Ba2TiPbO6 (Amm2); LDA; mh* (harmonic average over directions): 1.279 m₀